Computed values

Q: What does r2SCAN+U give for FFeNaO4P [No. 15]?
A: The nearest neighbours (P–O) is 1.54 Å, the nearest neighbours (Fe–F) is 1.94 Å and the nearest neighbours (Na–F) is 2.16 Å.

Q: What does DFT (r2SCAN) give for CaMg3Ir [P21/m]?
A: The permittivity at 633 nm (ε1) is -10 and the permittivity at 633 nm (ε2) is 13.

Q: What does DFT (r2SCAN) give for CrInS2 [No. 8]?
A: The volume is 21.7 Å³/atom.

Task: estimate the r2SCAN+rVV10 result for Al2Ba2MgSb4 [No. 12].
Answer: mean Bader charge (Ba) 1.30 e, mean Bader charge (Mg) 1.59 e, mean Bader charge (Al) 1.67 e and mean Bader charge (Sb) -1.88 e